DFT results

| Crystal | Case | Functional | Remark | Result |
|---|---|---|---|---|
| O vacancy with added OH near the interface of SiO2 on Si(001) (model 2) | located in Si, interface 1 at a distance of 0.8 Å | DFT-r2SCAN | one site in one model; this method missed its lab check | relaxed O-H bond length, charge +1 1.019 Å; ν̃_harm(O-H), charge state +1 2692 1/cm; harmonic ν̃(O–D) for defect charge +1 1960 1/cm; anharmonic O–D stretching-mode wavenumber (q = +1) 1662 1/cm |
| O vacancy with added H and F near the interface of amorphous Al2O3 on β-Ga2O3(-201) | 1.1 Å into β-Ga2O3 from interface 1 | DFT-r2SCAN | one site in one model; its depth differs with its charge; this method missed its lab check | relaxed O-H bond length, charge +2 0.971 Å; ν̃_harm(O-H), charge state +2 3626 1/cm; anharmonic ν(O-H), q = +2 3424 1/cm; harmonic ν̃(O–D) for defect charge +2 2639 1/cm; anharmonic O–D stretching-mode wavenumber (q = +2) 2532 1/cm |
| oxygen vacancy with incorporated hydrogen near the interface between amorphous HfO2 and the amorphous Al2O3 beneath it | at a depth of 0.1 Å in amorphous Al2O3 from interface 1 | DFT-r2SCAN | one site in one model; the passivant doesn't stay bonded at the defect; the defect moves or rebonds away from this site; its depth differs with its charge; this method missed its lab check | relaxed O-H bond length, charge +3 0.996 Å; ν̃_harm(O-H), charge state +3 3117 1/cm; anharmonic ν(O-H), q = +3 2756 1/cm; harmonic ν̃(O–D) for defect charge +3 2269 1/cm; anharmonic O–D stretching-mode wavenumber (q = +3) 2082 1/cm |
| O vacancy with added 2 H near the interface of amorphous Al2O3 on ZnO(11-20) | distance from interface 1 into the ZnO: 0.5 Å | DFT-r2SCAN | one site in one model; this method missed its lab check | relaxed O-H bond length, charge +2 1.009 Å; ν̃_harm(O-H), charge state +2 2871 1/cm; anharmonic ν(O-H), q = +2 2380 1/cm; harmonic ν̃(O–D) for defect charge +2 2090 1/cm; anharmonic O–D stretching-mode wavenumber (q = +2) 1843 1/cm |